DFT results

compound & case & functional & remark & result \\
\hline
Ba-substituted Ruddlesden-Popper Sr$_{5}$Ti$_{4}$O$_{13}$ (1 Ba on Sr sites per 2 f.u.) & stress-free, space group Amm2 & r2SCAN+rVV10 & not checked against measurements; its symmetry isn't settled & mean bond length of Sr 2.714 Å; shortest bond of Sr 2.465 Å; effective coordination number of Sr 10.5; largest displacement of Sr from its ideal site 0.04 Å; mean bond length of Ba 2.790 Å; shortest bond of Ba 2.762 Å \\
polar orthorhombic (Pca21) Hf0.5Zr0.5O2 with Sr on 6.25% of the cation sites and compensating vacancies on 3.12% of the O sites & (001) film at 0% biaxial strain, one quasi-random Hf15Zr15Sr2O62 cell & r2SCAN+rVV10 & - & mean bond length of Sr 2.452 Å \\